* pristine Co(0001), reaction C6H17N2Si* → CH2* + C5H15N2Si* at a full inhibitor layer of bis(dimethylamino)dimethylsilane (bound by SiMe2(NMe2)2 → SiC6H17N2* + ½ H2; 0.7 per nm²), 1.47 nm² supercell: RPBE//r2SCAN+rVV10 (remark: r2SCAN+rVV10 missed its lab check on layers' densities and losses) energy barrier to reaction 0.27 eV
* bare Cu(100), reaction MoCl5 → MoCl4* + Cl* at a full inhibitor layer of aniline (bound by aniline → C6H6N* + ½ H2; 3.9 per nm²), 1.01 nm² cell, gas at 10 Pa: transition-state theory on r2SCAN+rVV10 (remark: not checked against measurements; from a constrained structure, not a true saddle; the inhibitors move aside, over an unknown barrier; the top may be a constrained point on the way into the layer; with estimated vibrations) log k$_b$ (base 10, backward reaction, s⁻¹) at 400 °C -0.1
* clean TiN(100), dicarbonyl(cyclopentadienyl)(ethyl)ruthenium adsorbed on a full inhibitor layer of butanethiol (bound by BuSH → C4H9S* + ½ H2; 5.6 per nm²), less one molecule per cell,, 1.78 nm² supercell, gas pressure 10 Pa: transition-state theory on r2SCAN+rVV10 (remark: not checked against measurements; its electronic state is in doubt; the reference layer relaxed to a lower form; with estimated vibrations) common logarithm of the fraction of sites occupied by the intact molecule at equilibrium at 250 °C, disregarding reactions -10.1
* aminated m-HfO$_2$(001) (3.8 μ-NH$_2$ and 3.8 μ-OH per nm²), reaction Hf(NMe2)4 → HfC8H24N4(H)* (in which the surface's O-H bond parts, with what it took from the surface in brackets; Hf(NMe2)4 = tetrakis(dimethylamido)hafnium), 1.06 nm² supercell: r2SCAN+rVV10 (remark: crowded by its periodic images; the slab has a lower form) d$_{TS}$(N–H) of the bond formed in the reaction 1.35 Å, d$_{TS}$(O–H) of the bond cleaved in the reaction 1.19 Å, lower bound on ν$_{imag}$ of the transition state 731 cm^-1